Simulation summary

Q: What does r2SCAN+rVV10 give for MgZn3TeS3 [Cm]?
A: The volume is 22.2 Å³/atom.